Simulation summary

DFT-PBE run on L12 CoPt3 finished: ρ = 18.23 g/cm^3, E_compound − E_competing phases = -16 meV/atom, cohesive energy = 5.47 eV atom⁻¹, density of states at the Fermi level = 1.34 per eV per atom
DFT-r2SCAN run on LaY4N5 [R-3m] finished: E_compound − E_competing phases = 29 meV/atom
DFT-r2SCAN run on HgPdF4 [P4/mbm] finished: ρ = 7.68 g/cm^3, E_compound − E_competing phases = 48 meV/atom, cohesive energy = 2.81 eV atom⁻¹
DFT-r2SCAN run on Tl2OsF6 [C2/m] (remark: the magnetic order is undecided) finished: magnetization M = 0.0 μ_B/atom